At the r²SCAN+rVV10 level, the TaO2 (101)/MgAl2O4 (111) interface, lattice match 2 shows a shortest distance across the interface of 1.88 angstrom.
At the r²SCAN+rVV10 level, the Nb (111)/Ru (0001) interface shows an ideal work of separation of 4.60 J/m², a shortest distance across the interface of 2.50 angstrom and a work function difference (Nb minus Ru) of -1.24 eV.